Calculated properties

famatinite-type Cu3AsSe4, bismuth incorporated on the arsenic sublattice, 1 in 4 by optB86b-vdW -> mean density of states in a window of roughly ±0.4 eV centred on E_F 0.453 states/eV per atom
calcium tin fluoride Ca3SnF2 (space group Cmcm), sodium incorporated on the calcium sublattice (4-fold site), 1 in 12 by PBEsol -> total spin magnetic moment of the cell 0.941 Bohr magnetons, largest atomic spin magnetic moment 0.112 Bohr magnetons